DFT results

crystal, case, theory, remark, mean cation–F bond length for 2-coordinate F on the negatively polarized surface [angstrom], mean Bader charge on F atoms coordinated to 2 cations on the negatively poled surface [e], mean cation–O bond length for 2-coordinate O on the negatively polarized surface [angstrom], mean Bader charge on O atoms coordinated to 2 cations on the negatively poled surface [e], mean cation–O bond length for 3-coordinate O on the negatively polarized surface [angstrom], mean Bader charge on O atoms coordinated to 3 cations on the negatively poled surface [e]
unsupported (001) nanosheet comprising 6 cationic layers of orthorhombic Pca21-Hf0.5Zr0.5O2, "polar axis c, Hf and Zr in alternate planes, with 2 × (F⁻ added on the positive face and O replaced by F on the negative face) per 26 Å² cell, faces named by its polarization as cut", r²SCAN+rVV10, "not checked against measurements; the film left that phase as it relaxed, and what it became depends on the search", 2.14, -0.75, 1.96, -1.23, 2.10, -1.31
unsupported (001) nanosheet comprising 6 cationic layers of orthorhombic Pca21-HfO2, "polar axis [001], O → N on the + face and O → F on the − face, 1 each per 26 Å²", r²SCAN+rVV10, not checked against measurements, 2.13, -0.76, 1.98, -1.21, 2.16, -1.35
a free-standing (001) film of 3 cation layers cut from polar orthorhombic (Pca21) ZrO2, "polar axis c, with 1 × (F⁻ added on the positive face and O replaced by F on the negative face) per 27 Å² cell", r²SCAN+rVV10, not checked against measurements, 2.16, -0.77, 1.99, -1.20, 2.17, -1.34